HSE06 run on monoclinic HfO2 in P21/c, Sn on Hf's site next to Sr on Hf's site, charge -1, spin 1/2, about C1 symmetry, nucleus: O with 3 Hf at 2.05 to 2.12 Å, 2.71 Å from the atom with the most spin (remark: this charge is never the stable one) finished: ¹⁷O HFC principal value A_ii (lowest in magnitude) = -1.01 MHz, ¹⁷O HFC principal value A_ii (second largest in magnitude) = -1.13 MHz, ¹⁷O HFC principal value A_ii (greatest in magnitude) = -12.2 MHz, core-polarisation term of the isotropic ¹⁷O HFCC = 2.91 MHz
HSE06 run on α-aluminium oxide, yttrium–vacancy complex (Y_{Al}–V_{O}), charge +1, spin 1/2, about C1 symmetry, nucleus: O with 4 Al at 1.88 to 2.09 Å, 1.94 Å from the atom with the most spin finished: ¹⁷O HFC principal value A_ii (lowest in magnitude) = -14.4 MHz, ¹⁷O HFC principal value A_ii (second largest in magnitude) = -14.4 MHz, ¹⁷O HFC principal value A_ii (greatest in magnitude) = -26.6 MHz, core-polarisation term of the isotropic ¹⁷O HFCC = 2.88 MHz
HSE06 run on beta-gallia in C2/m, beryllium–iron complex (Be_{Ga}–Fe_{Ga}), charge -1, spin 5/2, on the Ga site with 4 O at a mean 1.84 Å and the Ga site with 6 O at a mean 2.00 Å, about C1 symmetry, nucleus: O with 2 Ga at 1.84 to 1.94 Å and 1 Fe at 1.94 Å, 1.94 Å from the atom with the most spin finished: ¹⁷O HFC principal value A_ii (lowest in magnitude) = -8.74 MHz, ¹⁷O HFC principal value A_ii (second largest in magnitude) = -11.6 MHz, ¹⁷O HFC principal value A_ii (greatest in magnitude) = -17.8 MHz, core-polarisation term of the isotropic ¹⁷O HFCC = 3.73 MHz